{"formula": "MgO6Sn2Sr", "sg": "R3, No. 146", "xc": "MS1", "volume per atom [A^3/atom]": 12.9}